crystal; symmetry; case; theory; remark; result
Cd4S3Te (11-20); #160; 4.2 Å film; HSE06 hybrid DFT; -; calculated energy gap 2.98 eV
perovskite TiMnO3 (001); -; 10.2 Å film; HSE06 hybrid DFT; not the ground state; maximum spin magnetic moment on a single atom 4.573 Bohr magnetons
In2AgNi; #44; -; DFT (PBEsol); -; calculated energy gap 0.00 eV
HfSe (100); #109; 7.0 Å film; r2SCAN meta-GGA; -; calculated energy gap 0.00 eV
Hf5Fe4Pd; P4/mmm; (110) surface, 8.7 Å film; DFT (PBEsol); -; density of states N(E) averaged over approximately EF ± 0.2 eV 0.918 states/eV per atom
ZrLaBa2O6; #12; neutral antisite La on the Ba sublattice, 30-atom cell, from the pure elements; MS1; doubtful: it includes the strain energy of another functional's geometry; ΔEf -3.69 eV
WVTaSi6 (010); #42; 15.8 Å film; r2SCAN+D3(BJ)-ATM; -; calculated energy gap 0.00 eV
TcUC2; #62; N atom occupying a C lattice site (next to 2 Tc and 4 U), 12.5% N; HSE06 hybrid DFT; -; density of states N(E) averaged over approximately EF ± 0.4 eV 0.655 states/eV per atom
WU2 (100); #139; 6.8 Å film; DFT (PBEsol); -; surface energy σ 2.41 J/m^2
LaCsTe2; #166; -; M06-SX; -; "calculated largest spacing between adjacent energy levels near the Fermi level 2.517 eV; calculated E_LUMO − E_HOMO 2.517 eV"
Cu5NiPt2; #160; -; EAM (force field); -; compression modulus 148 GPa
RuMn2C6N6; #162; -; GW (G0W0@HSE06); -; "calculated largest spacing between adjacent energy levels near the Fermi level 5.616 eV; calculated E_LUMO − E_HOMO 5.616 eV"